Computed values

Crystal; Space group; Case; Functional; Remark; Result
Rb2PdAgF6; I4/mmm, no. 139; -; r2SCAN; -; DOS near EF (about ±0.4 eV) 0.288 states/eV per atom
double perovskite La2ZnPtO6; -; (010) surface plane, 11.4-Å-thick slab; r2SCAN+D3(BJ); -; E_vac − E_CBM 4.59 eV
ScBi2SbSe6; -; As_Se center (site 2 of 6) in a sheet, substituted fraction x = 1/24; HSE06; doubtful; "total magnetic moment per cell 0.500 μ_B; largest on-site spin moment 0.079 μ_B"
Au2Zn2In; P4/mbm; neutral In vacancy, 30-atom cell, from the pure elements; r2SCAN+D3(BJ); doubtful: it includes the strain energy of another functional's geometry; E_f 0.45 eV
PtSi2; Fm-3m, no. 225; -; r2SCAN; -; bulk modulus K 169 GPa
Sc2IrRhPt2Zn2; P-4m2, no. 115; -; rSCAN; -; DOS near EF (about ±0.4 eV) 0.372 states/eV per atom
Ti6Ga2O; Fm-3m; -; PBEsol; -; formation energy from the elements -0.95 eV per atom
Ti4Ag3; I4/mmm, no. 139; (110) surface plane, 10.2-Å-thick slab; r2SCAN; -; E_surf 1.89 J m-2